Calculated properties

We ran HISS on the (11-20) surface of PbSnSe2 (space group R-3m) (8.5 Å film) (remark: doubtful: it includes the strain energy of another functional's geometry) and found that its surface formation energy is 0.18 J/m².

We ran vdW-DF2 on a tantalum-for-titanium substitution (Ta_{Ti}) (site 2 of 3) in lithium hexatitanate (Li2Ti6O13) (space group C2/m) (1 out of 12) (remark: doubtful: it includes the strain energy of another functional's geometry) and found that its energy of substitution is 0.94 eV.

When Cd4Te3Se (space group Cm) is calculated with GW (G₀W₀@r2SCAN), the calculated band-gap energy is 1.41 eV.

We ran r²SCAN on LuCuIn (space group P-62m) and found that its lattice parameter a is 7.304 Å, its lattice constant c is 3.867 Å, its calculated density is 9.852 g cm⁻³, its avg. NN distance rNN is 2.788 Å and its minimum atomic pair distance r_min is 2.691 Å.

When Ir8In (space group I4/mmm) is calculated with OFR2, the near-Fermi-level density of states (DOS, window half-width ≈ 0.2 eV) is 1.178 states/eV per atom.

We ran HSE on the (0001) facet of Co3La3Sb (space group P6_3/m) (t_film = 8.5 Å) (remark: doubtful: it includes the strain energy of another functional's geometry) and found that its surface formation energy is 1.37 J/m².

We ran HISS on a neutral Y vacancy in YNiSi (space group I41md) (30-atom cell) and found that its near-Fermi-level density of states (DOS, window half-width ≈ 0.4 eV) is 0.480 states/eV per atom.

We ran MACE-MPA-0 (machine-learned potential) on Ta4NbMo5 (space group P4/mmm) and found that its V/N is 16.9 Å³/atom.

We ran HSE on ZnHgSTe (space group P-4m2) and found that its calculated widest DOS gap near the Fermi level EF is 0.758 eV and its calculated energy gap between occupied and unoccupied states is 0.758 eV.

We ran GGA-PBEsol on MgKSbBr2Cl4 (space group C2) and found that its bulk modulus is 15 GPa.

When normal spinel manganese gallate is calculated with r²SCAN (remark: not the ground state; doubtful), the harmonic average of the effective mass of holes over crystal directions is 1.379 m0.

When the (010) surface of Y2Cu2O5 (space group C2/m) (7.8 Å film) is calculated with r2SCAN+rVV10+SOC, the surface formation energy is 1.45 J/m².

When MnFrBr3 (space group P6_3/mmc) is calculated with r2SCAN+rVV10 (remark: not the ground state; doubtful: it includes the strain energy of another functional's geometry), the formation energy is -1.79 eV per atom.

When a neutral oxygen vacancy (V_{O}) in ZrMg2O4 (space group Fd-3m) (28-atom supercell, elemental reference states) is calculated with GGA-PBEsol, the formation energy is 6.53 eV.

We ran AM05 on the (11-20) facet of BiAuPd4Mg2 (space group R-3m) (t_film = 9.1 Å) and found that its near-Fermi-level density of states (DOS, window half-width ≈ 0.2 eV) is 0.400 states/eV per atom.

We ran r²SCAN on In6P2AsSb3 (space group Pm) and found that its calculated energy gap between occupied and unoccupied states is 0.000 eV.

When CaTlInPbBr6 (space group R3) is calculated with r²SCAN, the harmonic average of the effective mass of holes over crystal directions is 4.296 m0, the polycrystalline shear modulus in the Voigt-Reuss-Hill approximation is 5.58 GPa, the Hill-averaged Young's modulus is 15.35 GPa, the C11 is 31.86 GPa, the C12 is 22.50 GPa and the C13 is 16.53 GPa.

When an indium-for-magnesium substitution (In_{Mg}) in bridgmanite (magnesium metasilicate) (1 out of 8) is calculated with GGA-PBEsol, the energy of substitution is 6.22 eV.

When AlTaMg2B8 (space group P6/mmm) is calculated with r²SCAN, the lattice parameter a is 3.034 Å and the lattice constant c is 13.72 Å.

We ran GGA-PBEsol on an arsenic-for-tin substitution (As_{Sn}) in rock-salt tin(II) telluride (1 out of 16) and found that its lattice parameter a is 6.262 Å, its doped-site bond distance d_avg, averaged over the 6 nearest neighbours is 3.023 Å and its change in average atomic volume is -1.325 %.

When Hg2MgSTe2 (space group Cm) is calculated with r²SCAN, the calculated widest DOS gap near the Fermi level EF is 0.456 eV and the calculated energy gap between occupied and unoccupied states is 0.456 eV.

We ran HSE on the (101) surface of Hf2NiZnN (space group P4/nmm) (13.0 Å film) and found that its electron work function is 4.12 eV.

When the (110) facet of half-Heusler lithium zinc arsenide (t_film = 16.6 Å) is calculated with r²SCAN, the electron affinity (EA) is 2.86 eV.

When Rb2Mo3As3 (space group P-6m2) is calculated with HSE, the near-Fermi-level density of states (DOS, window half-width ≈ 0.4 eV) is 0.305 states/eV per atom.